DFT results

At the r2SCAN on r2SCAN+rVV10 geometries level, a Cl atom (bonded to Al; accepting 2 H bonds from O) of intact adsorbed AlCl on α-Al2O3 (0001) (hydroxylated, bridging OH: 15.3 nm⁻²) (at a coverage of 0.73/nm²) (remark: partly dissociated, with a bond stretched by over 18%) shows a Bader charge on Cl in the ground state of -0.84 e, a Bader charge of Cl with the core hole (hole charge included) of -0.04 e and a ΔN_Bader of the adsorbate (core-hole state minus ground state, overestimates charge transfer) of 0.17.
At the r2SCAN on r2SCAN+rVV10 geometries level, a Cl atom (bonded to Mo, and to 2 Ru of the surface) of intact adsorbed MoCl5 on Ru(0001) slab with an ordered (2×2) overlayer of O adatoms in threefold hcp positions (¼ monolayer) (at a coverage of 0.99/nm²) (remark: at best metastable, as a reacted form is lower) shows a Bader charge on Cl in the ground state of -0.43 e, a Bader charge of Cl with the core hole (hole charge included) of 0.00 e and a ΔN_Bader of the adsorbate (core-hole state minus ground state, overestimates charge transfer) of 0.70.
At the r2SCAN on r2SCAN+rVV10 geometries level, a Cl atom (in Cl4Ta; bonded to Ta; accepting an H bond from O; one of 3 alike) of the adsorbed product of the step O-H* + TaCl5 → O-TaCl4* + HCl on (101)-oriented α-cristobalite SiO2 with a single-silanol surface concentration of 4.9 × 10¹⁴ cm⁻² (at a coverage of 0.61/nm²) (remark: the product may have lower forms) shows a Bader charge on Cl in the ground state of -0.57 e, a Bader charge of Cl with the core hole (hole charge included) of 0.07 e, a ΔN_Bader of the adsorbate (core-hole state minus ground state, overestimates charge transfer) of 0.14 and a spread of the Cl 2p3/2 initial-state shifts across like atoms (highest minus lowest) of 0.45 eV.